Crystal, Symmetry, Functional, Remark, Alloy formation enthalpy from the Pnma parent compounds FeB and NiB [meV per atom]
iron nickel boride (FeNiB2), No. 26, PET-OMat-S (machine-learned potential), doubtful: the cell and its end members may not have kept one structure, -2.388